Computed values

Task: estimate the DFT-PBE result for CsBaAcCl6 (P-6).
Answer: magnetic moment per atom 0.00 μB per atom

Q: What does DFT (r2SCAN) give for Ba1 Nb7 O9 (P4/mmm)?
A: The magnetic moment per atom is 0.00 μB per atom.

Task: estimate the DFT (r2SCAN) result for B1 Mn4 Y1 (P6/mmm).
Answer: largest atomic magnetic moment 3.53 Bohr magnetons, net magnetization 0.65 T, magnitude of the spin polarization at the Fermi level 53 % and energy change from FM to the most stable non-FM ordering -130.5 meV per magnetic atom

Task: estimate the DFT (r2SCAN) result for F6 Hg1 K2 (Fm-3m).
Answer: enthalpy of formation -1.97 eV per atom

Q: What does hybrid DFT (HSE06) give for Be1 Ge1 O4 Sr1 (Cc)?
A: The magnetic moment per atom is 0.00 μB per atom.

Task: estimate the hybrid DFT (HSE06) result for Ag1 K1 S1 (P63/mmc).
Answer: calculated bandgap 1.44 eV

Q: What does DFT (r2SCAN) give for La2Be2TiO7 (P-421m)?
A: The r2SCAN high-frequency relative permittivity is 3.97.

Q: What does an optimally tuned hybrid with spin-orbit coupling give for K1 Li2 Nb1 O4 (I-42m)?
A: The calculated bandgap is 7.75 eV.